First-principles data

Calculations on Sc incorporated on the Ta sublattice (ScTa) in WC-type tantalum nitride (1/18 substitution) with DFT-PBEsol yield a density of states within about 0.4 eV of the Fermi level of 0.264 states/eV per atom.

With HSE12, we obtain for neutral S on the Pt site (SPt) (6-fold site) in Pt2AgS3 (P-3m1) (36-atom host supercell) (remark: doubtful) a calculated widest gap near the Fermi level of 0.786 eV and a calculated gap between filled and empty levels of 0.786 eV.

With HISS, we obtain for a (100) slab of AgAl3 (P4/nmm) (film 8.6 angstroms in thickness) a density of states within about 0.2 eV of the Fermi level of 0.347 states/eV per atom.

With DFT-r2SCAN, we obtain for Fe incorporated on the vanadium sublattice (Fe_V) in Zr2TiVN4 (R3m) (1/4 substitution) (remark: doubtful: the cells may be in different spin or electronic states, so their differences needn't come from the stated change) a lattice constant a of 3.150 Å, a lattice constant c of 30.08 Å, a mean distance from the doped site to its 6 nearest neighbours of 2.206 Å and a change in volume per atom of 2.043 %.

With DFT-r2SCAN, we obtain for a neutral vacancy on the In sublattice (VIn) (next to 12 Cu and 4 In) in Cu8In3Sn (P3m1) (36-site supercell, all Δμ = 0 relative to the elemental phases) a defect formation energy of 0.19 eV.

Calculations on NaBa2O6At (Fm-3m) with DFT-HSE06 yield an energy of formation of -1.75 eV/atom.

With r2SCAN+SOC, we obtain for a (001) slab of Ti2W2C3 (C2/m) (film 10.3 angstroms in thickness) a calculated band gap of 0.00 eV.

Calculations on InGa3Al4As8 (Pm) with DD-RSH-CAM yield a calculated widest gap near the Fermi level of 1.694 eV and a calculated gap between filled and empty levels of 1.694 eV.